Crystal & Space group & Case & Theory & Remark & Result & lab value \\
\hline
(010)-oriented orthorhombic mercury zinc sulfide Hg$_{2}$ZnS$_{3}$ surface & Cmc2$_{1}$, No. 36 & 7.0 Å film & rMS-RPBEl & doubtful: it includes the strain energy of another functional's geometry & specific surface energy 0.09 J m-2 & - \\
triclinic Ti$_{5}$Mo intermetallic & P-1, No. 2 & (110) face, 7.9 Å film & DFT (LDA) & - & theoretical E$_{gap}$ 0.00 eV & - \\
tetragonal TaPd$_{9}$In$_{2}$ intermetallic & I4/mmm, No. 139 & - & MACE-MPA-0 (machine-learned potential) & - & incompressibility 159 GPa & - \\
monoclinic ordered PbS$_{0.5}$Se$_{0.5}$ & Pm, No. 6 & chlorine at the sulfur position (Cl$_{S}$) (site 2 of 3), 1 in 6 & DFT-PBEsol & - & cell length a 6.037 Å; b lattice parameter 6.019 Å; c 9.463 Å; ⟨d$_{NN}$⟩ (dopant site, 6-fold coordination) 3.139 Å; relative variation of the volume per atom 1.044 % & - \\
monoclinic cesium zinc bromide CsZnBr$_{3}$ & C2/m, No. 12 & - & DFT (LDA) & doubtful: it relaxed to a cell whose proportions differ from the given one's by over 8% & theoretical minimum direct band gap 3.516 eV & - \\
(311)-oriented cubic Ag surface & Fm-3m, No. 225 & 9.8 Å film & DFT (LDA) & - & theoretical E$_{gap}$ 0.00 eV & bulk Ag (Fm-3m): band gap 0 eV (a metal, no gap) \\
orthorhombic ordered Mg$_{0.5}$Hg$_{0.5}$Te & Pmn2$_{1}$, No. 31 & - & WC & - & electron effective mass 0.09 mₑ & - \\
In2Al4As3Sb3 & P3m1 & Bi substituting for Sb (site 3 of 3), 1 in 12 & DFT-HSE06 & - & theoretical widest DOS gap near the Fermi level E$_{F}$ 0.248 eV; theoretical E$_{gap}$ (HOMO-LUMO) 0.248 eV & - \\